Calculated properties

We ran PET-OMat-S (machine-learned potential) on Zn2Ni (P-3m1) (remark: without LO-TO splitting) and found that its top optical phonon is 233 cm-1.
We ran r²SCAN on Sc3AlO6 (P-3m1) and found that its volume is 12 Å³/atom.